DFT results

compound, symmetry, system, method, remark, surface energy [J/m2]
ZnPd₆Ta(113) surface, "P4/mmm, tetragonal", -, DFT-r2SCAN, -, 1.8
CaLa2GeO6, P21/c, (010) surface, DFT-r2SCAN, -, 1.0
Zn₅Ca₂Si(102) surface, "Amm2, orthorhombic", -, DFT-r2SCAN, -, 1.0
Co₃Y₂Si(0001) surface, "R-3m, rhombohedral", -, DFT-r2SCAN, -, 1.2
Y6VO12, R-3, (0001) surface, DFT-r2SCAN, -, 0.8
Mo₂V₂O₁₁(0001) surface, "R-3m, rhombohedral", -, r2SCAN+U, perhaps lowered by a distortion, 0.2
AlLaSi₂(10-13) surface, "P-3m1, trigonal", -, DFT-r2SCAN, -, 0.9
CuPt-ordered Ga₂AsP(11-20) surface, -, -, DFT-r2SCAN, -, 0.8
Zr5CuIn3, P-62m, (21-31) surface, DFT-PBEsol, -, 1.7
Al₂Mo₃Nb₃(02-21) surface, "R32, rhombohedral", -, DFT-r2SCAN, -, 2.6
beta-Mg₂Si(110) surface, -, -, DFT-r2SCAN, -, 0.9
Ni₃Fe₇(510) surface, "C2/m, monoclinic", -, DFT-r2SCAN, -, 2.3
Zr₂ScSi₂(110) surface, "P4/mbm, tetragonal", -, r2SCAN+rVV10, -, 2.2
Mo₂PrKO₈(110) surface, "C2/c, monoclinic", -, DFT-r2SCAN, -, 0.6
Nb₂SmN₄(111) surface, "Pnma, orthorhombic", -, DFT-r2SCAN, -, 1.4
AlKSe₂(110) surface, "I4/mcm, tetragonal", -, DFT-r2SCAN, -, 0.2